DFT results

## cubic Nb₆SnBi in Pm-3, No. 200, (100) slab
PBEsol results
surface energy: 2.1 J/m²

## cubic URe₃C in Pm-3m, No. 221, (110) slab
r²SCAN results
surface energy: 2.8 J/m²